Calculated properties

gas-phase dissociation As(NEtMe)2(OH)⁻ → As(NEtMe)2 + OH⁻
functional: ωB97M-V//ωB97X-D3(BJ)
remark: not checked against measurements; the ion is at best metastable
0 K dissociation energy: 1.30 eV